Calculated properties

[r2SCAN] HfSnO4, thin (001)-oriented layer, about 10 Å thick (on the ordered crystal's own axes): electron affinity χ = 4.14 eV
[rVV10] ordered In0.5Al0.5Cl3 (C2), two-dimensional crystal, 4 layers: electron affinity χ = 4.56 eV
[HSEsol] (010)-oriented Rb2NaMnO4 surface (P2_1/m), 11.9 Å film: electron affinity χ = 1.91 eV
[r2SCAN+D4] (100)-oriented FrNa2P surface (Pmmn), 5.0 Å film: electron affinity χ = 1.87 eV
[HISS] (001)-oriented monoclinic manganese metagermanate surface, 5.2 Å film (remark: not the ground state): electron affinity χ = 2.96 eV
[HSE06] (100)-oriented CaAl2Se4 surface (I422), 11.2 Å film: electron affinity χ = 3.12 eV
[LDA] SnGeS3 (P2_1/c), two-dimensional crystal, 1 layer: electron affinity χ = 3.71 eV
[PBEsol] BiSb2GaSe6, two-dimensional crystal: electron affinity χ = 4.77 eV